First-principles data

At the r2SCAN meta-GGA level, rhombohedral Li2GeMoO6 in R-3 (at 8 GPa) shows a relative volume variation of -4.331 %.